Computed values

Compound; Space group; Method; CBM effective mass [m0]
RbLi2SbBr6; R-3; vdW-DF-cx; 0.82